Crystal  Case  Method  Remark  Result
Al⁻ + PH3 channel in DEA to Al(PH3) in the gas phase  -  PBE0-D3(BJ)//ωB97X-D3(BJ)  not checked against measurements  thermodynamic threshold energy at 0 K -0.06 eV
cubic diamond (C)  Sb interstitial, in the most stable geometry along its diffusion pathway  r2SCAN meta-GGA  a rival form or path lies close; this method missed its lab check  defect relaxation volume for q = 0 28.8 Å³